Compound	Theory	Formation energy [eV/atom]
defect chalcopyrite cadmium indium telluride	rev-vdW-DF2	-0.33